DFT results

Ti$_{6}$C$_{5}$O [C2/m]
functional: r²SCAN
reflectance at 450 nm: 44 %
reflectance at 550 nm: 40 %
reflectance at 633 nm: 37 %
reflectance at 650 nm: 37 %

CaNiSi$_{3}$ [Cmmm]
functional: r²SCAN
B$_{0}$: 104 GPa